Compound & System & Functional & Remark & Integrated IR absorption intensity per cell, polarised along the surface normal [km/mol] \\
\hline
Ru(0001) + 1/4 ML O (hcp hollows, 2×2) & band of the antisymmetric C-H stretch of CH3 bonded to C (mixed with the antisymmetric C-H stretch of CH2 bonded to C and Zn; the lower in wavenumber of 2 such; 3 modes per cell) at the reacting site after the step ZnEt2 → ZnEt* + Et*, 1.0 nm² supercell & DFT (PBEsol) & not checked against measurements; the product may have lower forms & 9.2 \\
alpha-cristobalite SiO$_2$ (101) surface carrying 4.9 × 10¹⁴ single silanols/cm² & band of the Si-O stretch of OH bonded to Si (mixed with the bend of OH bonded to Si; motion of the slab's own bonds; 10 modes per cell) at the reacting site before the step O-H* + MoOCl4 → O-MoOCl3* + HCl, 1.6 nm² supercell & r2SCAN+rVV10 & not checked against measurements & 840 \\
hydroxylated alpha-Al$_2$O$_3$ (0001) carrying 15.3 × 10¹⁴ bridging OH/cm² & band of the bend of OH bonded to two Al and Hf (mixed with the bend of OH bonded to two Al; the lower in wavenumber of 2 such; 2 modes per cell) at the reacting site before the step O-H* + (O)2HfCl2* → (O)3HfCl* + HCl (earlier: HfCl4 binds at O-H and loses Cl as HCl, then the grafted group loses Cl as HCl to another O-H), 1.4 nm² supercell & r2SCAN+rVV10 & not checked against measurements & 14 \\
(2×1) reconstruction of clean Si(001) & band of the C-H stretch of CH bonded to three Si (one mode per cell) at the reacting site after the step PH3(g) → PH2* + H* (at the two atoms of one dimer (bare Si and bare C)), 2.4 nm² supercell & r2SCAN+rVV10 & not checked against measurements; the product may have lower forms & 0.1 \\